First-principles data

DFT-PBE run on YFeNi₄Se₈ (yttrium iron nickel selenide) (F4̄3m), pressurized to 4.5 GPa finished: N(E) within ~0.4 eV of E_F = 0.631 states/eV per atom, largest local magnetic moment (spin contribution) = 2.676 μB
DFT-PBEsol run on intermetallic Hf₅Ga₃ (P6₃/mcm), (0001)-plane biaxial strain: +2.4% finished: N(E) within ~0.4 eV of E_F = 0.759 states/eV per atom, elastic strain energy = 18.32 meV per atom, half-trace of the in-plane stress tensor (compression negative) = 6.169 GPa